Simulation summary

With r2SCAN, we obtain for K2Th(AsO4)2 (P21/c) a ΔHf of -2.32 eV/atom.

With r2SCAN, we obtain for YPd6P4 (P-6m2) a ΔHf of -0.66 eV/atom.

Calculations on Mg3Sb (Pm-3m) with r2SCAN yield a ΔHf of -0.19 eV/atom.

With r²SCAN+rVV10, we obtain for RbAlP2Se7 (C2) a ΔHf of -0.55 eV/atom.

Calculations on YRhP (P-6m2) with r2SCAN yield a ΔHf of -1.36 eV/atom.

With r2SCAN, we obtain for YNi3Si3 (I4/mmm) a ΔHf of -0.76 eV/atom.

Calculations on Ca2AuGa7 (P4mm) with r2SCAN yield a ΔHf of -0.50 eV/atom.

With r2SCAN, we obtain for TaNb12Sb3 (Pmmm) a ΔHf of -0.28 eV/atom.

With r²SCAN+rVV10, we obtain for ScIBr3 (P-1) a ΔHf of -1.50 eV/atom.

With r2SCAN, we obtain for Ce3Cr2N6 (I4/mmm) a ΔHf of -1.34 eV/atom.

With r2SCAN, we obtain for Y3Au4Ge2 (C2/m) a ΔHf of -0.88 eV/atom.

Calculations on PaO(PO4) (C2/c) with r2SCAN yield a ΔHf of -3.16 eV/atom.

Calculations on K2SiO3 (P21/c) with r2SCAN yield a ΔHf of -2.53 eV/atom. When K2SiO3 (phase not stated) is measured, the formation enthalpy is -357.1 kcal/mol (single crystal, 298 K).

With r2SCAN, we obtain for KTl4F12 (Im-3) a ΔHf of -2.09 eV/atom.

Calculations on TiNbVSn (F-43m) with r2SCAN yield a ΔHf of -0.26 eV/atom.

Calculations on TlMn2Se4 (P2/m) with r²SCAN+rVV10 yield a ΔHf of -0.65 eV/atom.

Calculations on FrPH (P1) with r²SCAN+rVV10 yield a ΔHf of -0.39 eV/atom.

With r2SCAN, we obtain for BiCd2O2(PO4) (Cmc21) a ΔHf of -1.80 eV/atom.

Calculations on SrPtGe2Si (I4mm) with r2SCAN yield a ΔHf of -0.66 eV/atom.

Calculations on NaCaScBr6 (P-31c) with r²SCAN+rVV10 yield a ΔHf of -2.03 eV/atom.

Calculations on ScTi2AuN (P4/mmm) with r2SCAN yield a ΔHf of -1.18 eV/atom.

With r2SCAN, we obtain for BaAg2Al3 (P6/mmm) a ΔHf of -0.26 eV/atom.

Calculations on CaLaFeSnO6 (Pc) with r²SCAN+U yield a ΔHf of -2.69 eV/atom.

Calculations on TlTiVO6 (P42nm) with r2SCAN yield a ΔHf of -2.18 eV/atom.